| Crystal | Symmetry | System | Functional | Outward shift δz of outer Zn atoms with respect to mid-slab [angstrom] |
|---|---|---|---|---|
| MgZnS2 | P-4m2, No. 115 | (001) facet, half a plane of Zn termination above S | r²SCAN | -1.07 |